r²SCAN+rVV10 run on Br/Ru(0001) with 15.9 Br atoms nm⁻² adsorbed on the originally clean surface, reaction 1/2 Br2(g) → Br(surface), 0.76 nm² surface cell (remark: this method missed its lab check; a rebuilt layer, which a real surface needn't reach) finished: mean energy change of the reaction on going from zero to this coverage = -1.29 eV, coverage-averaged reaction energy, 11.9 nm⁻² → this coverage = -0.32 eV
r²SCAN + T-matrix run on zinc-blende GaP (F-43m), interstitial Cu, charge +1 (remark: not checked against measurements; the defect's scattering is probably a little low; a weak resonance can come from the cell's size) finished: ν_res for phonon scattering = 1.8 THz
optB88-vdW//rev-vdW-DF2 run on AlB2 (P6/mmm) (remark: not checked against measurements) finished: formation free energy at 200 °C including harmonic vibrational contributions = -0.044 eV/atom, formation free energy at 300 °C including harmonic vibrational contributions = -0.044 eV/atom, formation free energy at 400 °C including harmonic vibrational contributions = -0.045 eV/atom
r²SCAN on r²SCAN+rVV10 geometries run on 2H-WSe₂ (P63/mmc) containing 2.0×10²¹ cm⁻³ substitutional Nb_W defects (12.5% of W sites), bulk layered compound, periodic impurities in the neutral charge state, lattice vectors from r2SCAN+rVV10 before doping, SOC off (remark: the same calculation in HSE06 missed its lab check; the sampled k-points may miss some valleys) finished: optical effective mass of the valence-band holes = 0.949 m_0, bare plasma energy = 1.71 eV
r²SCAN+rVV10 run on amorphous Al2O3 with 7.2 OH per nm², reaction OH* + imidazole → N2C3H3* + H2O, 1.11 nm² cell (remark: one patch of a glass that a learned potential made; other bonds change too; the slab has a lower form) finished: interatomic distance across the newly formed Al–N bond in the relaxed product = 1.97 angstrom
LAK on r²SCAN geometries run on amorphous InGaZnO4 (cooled at 270 K/ps), O atom (bonded to 1 In, 1 Ga and 1 Zn; 2.79 Å from the defect) at interstitial H (charge -1; as H on metal; nearest metals Zn at 1.7 Å, In at 1.8 Å, Ga at 2.5 Å, Zn at 3.3 Å and Zn at 3.3 Å) (remark: such values missed their lab check; a learned potential made the glass; usually not the lowest form at this charge) finished: C_Q(¹⁷O) = 3.54 MHz
RPBE//r²SCAN+rVV10 run on H-covered Si(001)-2×1, with one P atom in the nearest like top site that isn't bonded to the site, reaction H* + H* → H2(g) (recombinative desorption) at the two atoms of one dimer (Si-H and Si-H), H-free P, 2.36 nm² cell (remark: r2SCAN+rVV10 missed its lab check on barriers) finished: energy barrier = 2.53 eV, Ea,rev (from adsorbed products) = 0.67 eV
r²SCAN+rVV10 run on 3-hexyne adsorbed on Si(100)-(2×1), with one OH and one H on each dimer, and every OH on the same side of the row, molecular adsorption, coverage 0.85 nm⁻² (remark: not checked against measurements; at best metastable, as a reacted form is lower in r2SCAN+rVV10) finished: adsorption energy E_ads (negative = exothermic) = -0.63 eV